Simulation summary

According to optB88-vdW, SrCaRh2In8 (Pmm2) (remark: doubtful: it includes the strain energy of another functional's geometry) has an energy of formation of -0.41 eV/atom.
At the GGA-PBEsol level, Fe3GaZn2 (P4/mmm) shows a calculated band gap of 0.00 eV.
At the HSE06 hybrid DFT level, Ag1 Cu2 Ni3 Sn2 (R3m, no. 160) shows a calculated band gap of 0.00 eV.
At the HSE06 hybrid DFT level, Cd1 Fe2 O4 (Imma, no. 74) (on the lattice of MgFe2O4) shows a bulk modulus of 276 GPa.
At the PET-OMat-S (machine-learned potential) level, Cd3 Hg2 Se3 Te2 (R3m, no. 160) shows an elastic constant C44 of 12.02 GPa, a Poisson's ratio (Hill average) of 0.337, a longitudinal speed of sound in a polycrystal of 3.027 km/s, a transverse speed of sound in a polycrystal of 1.501 km/s and an elastic Debye temperature of 156.8 K.
According to GGA-PBEsol, InGa3PNBi2 (Pmm2) has an energy of formation of -0.03 eV/atom.
According to GGA-PBEsol, Co2 Ga1 V1 (P4/mmm, no. 123) (P4/mmm order with 33% unlike pairs) has a density of states within about 0.4 eV of the Fermi level of 0.888 states/eV per atom, a spin polarisation near the Fermi level of 38.81 % and a largest spin moment on one atom of 0.837 μB.
At the mBEEF level, Br1 Cl3 Fr3 K1 (Amm2, no. 38) shows an energy of formation of -2.14 eV/atom.
At the HSE12s level, Ba2 Ge1 Hf1 O6 (P4/mmm, no. 123) shows a calculated smallest direct gap of 5.269 eV and a median energy of the optical transitions of 11.69 eV.
At the DD-r2SCANH level, C$_{10}$H$_{4}$N$_{2}$S$_{2}$ (P$\bar{1}$, no. 2) (at 4 GPa) shows a calculated band gap of 2.56 eV.
According to r2SCAN meta-GGA, Ba1 Mo1 Se3 (P6$_{3}$/mmc, no. 194) (at 2 GPa) has a change in volume of -3.856 %.
According to r2SCAN+D3(BJ), VCdBr4 (C2/m) (spins up-up-down) has a net moment of 0.17 μB/atom.
At the DFT-LDA level, Hg1 O1 (Pnma, no. 62) (on the lattice of SnO) shows a density of states within about 0.4 eV of the Fermi level of 0.213 states/eV per atom.
According to r2SCAN meta-GGA, Ga2 O1 Ti6 (Fm$\bar{3}$m, no. 225) has a shear modulus (Hill average) of 60.38 GPa, a Young's modulus (Hill average) of 159.2 GPa, an elastic constant C11 of 183.9 GPa, an elastic constant C12 of 126.8 GPa, an elastic constant C44 of 99.15 GPa and a Poisson's ratio (Hill average) of 0.318.
According to AM05, Ca3 Ru1 S6 (R$\bar{3}$c, no. 167) has a density of states within about 0.4 eV of the Fermi level of 0.661 states/eV per atom.
At the r2SCAN+D3(BJ) level, Hf1 Nb1 Pt1 S6 (P3m1, no. 156) (-1.5% biaxial strain in the (0001) plane) shows a volume of 19.8 Å³/atom.